ZrGaSn (Cmcm) by r²SCAN → colour parameter L* 79, CIE a* 0.00, color parameter b* 2, C* (CIELAB color) 2
Cs₂PtHgH₆ (P3̄m1) by r²SCAN → electron effective mass 0.96 m_0
SrMg₂BiSb (P3m1) by r2SCAN+rVV10 → ab-plane effective electron mass 0.23 m_0, electron mass parallel to the c-axis 1.6 m_0
Ba₆PN₂ (C2/m) by r2SCAN+rVV10 → average partial charge on barium by Bader partitioning 0.91 e, average partial charge on phosphorus by Bader partitioning -1.83 e, average partial charge on nitrogen by Bader partitioning -1.83 e
Ba₄Pt₃Zn (Pmm2) by r²SCAN → shortest Pt–Zn bond length 2.60 Å, Pt–Pt nearest-neighbor distance 2.98 Å, shortest Ba–Pt bond length 3.22 Å
Ca₂Pt₂Cd (Immm) by r²SCAN → principal EFG component Vzz at the Ca site -2.37 ×10²¹ V/m², ηQ(Ca) 0.72, Ca quadrupolar coupling constant CQ (absolute value) 2.33 MHz, highest-frequency Ca NQR line 0.473 MHz, principal EFG component Vzz at the Cd site 19.0 ×10²¹ V/m², ηQ(Cd) 0.64
C₁₇H₁₄N₂O₂ (P1̄) by r2SCAN+rVV10 → density of states effective mass for electrons 9.8 m_0, effective DOS Nc (T = 300 K) 7.7e+20 per cm³, splitting between the lowest and second-lowest conduction bands 0.07 eV, effective mass (holes) 14 m_0, mdh* 12 m_0, effective DOS Nv (T = 300 K) 1.1e+21 per cm³
RbH₂SI (Pmma) by r2SCAN+rVV10 → Rb 4p PDOS per atom integrated over occupied states 6.0, occupied Rb 4p band centre relative to the VBM -9.73 eV, H 1s PDOS per atom integrated over occupied states 0.6, occupied H 1s band centre relative to the VBM -5.18 eV, S 3p PDOS per atom integrated over occupied states 4.5, I 5p PDOS per atom integrated over occupied states 5.7